First-principles data

Calculations on Al2CaTe4 (I422) with DD-RSH-CAM yield a calculated bandgap energy of 2.2 eV.
Calculations on RuZr5 (Cmmm) with LDA yield a DOS within ~0.2 eV of EF of 1.134 states/eV per atom.
Calculations on ZnCdCuO3 (P-3m1) with r2SCAN (remark: without LO-TO splitting) yield an ω_max(Γ) of 481 cm^-1.
With LDA, we obtain for Mg3SrS4 (P4/mmm) an atomic volume of 20 Å3/atom.
With r2SCAN, we obtain for ZrSc3 (P4/mmm) a calculated bandgap energy of 0.0 eV.
With HSE06+D3(BJ), we obtain for W4Se3STe4 (Cm) an E_f of -0.4 eV per atom.
With PBEsol, we obtain for SrSnO3 (C2/m) (on the lattice of CaSnO3) a lowest optical-branch frequency at the BZ center (negative for an imaginary mode) of 73.48 cm^-1, a direction-averaged optical dielectric constant of 3.980 and a long-wavelength refractive index n∞ averaged over polarisation directions of 1.995.
Calculations on PdLaSb (F-43m) with PET-OMat-S (machine-learned potential) yield a longitudinal sound velocity vl (polycrystalline) of 4.014 km s⁻¹, a vt (polycrystal) of 2.157 km s⁻¹ and a Debye temperature from elastic constants of 239.6 K.
With PBEsol, we obtain for VW2TaP4 (P-6m2) a DOS within ~0.2 eV of EF of 0.462 states/eV per atom, a shear modulus (VRH average) of 144.6 GPa, a polycrystalline Young's modulus (Hill) of 358.1 GPa, an elastic stiffness c11 of 345.2 GPa, an elastic stiffness c12 of 120.0 GPa and an elastic stiffness c13 of 175.7 GPa.
Calculations on Ga2In2P3As (R3m) with LDA yield an atomic volume of 23 Å3/atom.
Calculations on SrLaIr (Cmcm) with MACE-MPA-0 (machine-learned potential) yield an E_f of -0.4 eV per atom.
Calculations on PdCu7 (Fm-3m) with r2SCAN yield an atomic volume of 12 Å3/atom.
Calculations on InPdMg2 (P4/mmm) with LDA yield a DOS within ~0.2 eV of EF of 0.326 states/eV per atom and a ⟨vF⟩ of 9.991 10⁵ m/s.
Calculations on Ag (Fm-3m) (-0.8% uniaxial strain along [111]) with SCAN yield a DOS within ~0.2 eV of EF of 0.254 states/eV per atom, a ⟨vF⟩ of 14.78 10⁵ m/s, a Drude plasma energy ħω_p averaged over directions of 9.367 eV, an ωp (basal plane) of 9.351 eV, a c-axis unscreened plasma energy of 9.401 eV and an orientation-averaged ρλ product of 8.453 10⁻¹⁶ Ω m². Experiment gives unstrained Ag (Fm-3m) a plasma energy of 9.2 eV (optical constants), a plasma energy of 9.2 eV (Drude fit with constant interband permittivity) and a plasma energy of 9 eV (approximate, Drude plasma energy).
Calculations on ordered SrS0.75Se0.25 (Pm-3m) with SCAN+rVV10 yield an average electron effective mass of 0.40 m₀.
Calculations on wurtzite-stannite Cu2MgSiSe4 (-1.2% uniaxial strain along [010]) with MACE-MPA-0 (machine-learned potential) yield a total energy per atom referenced to zero strain of 0.546 meV atom⁻¹ and a σ (uniaxial, tension positive) of -0.640 GPa.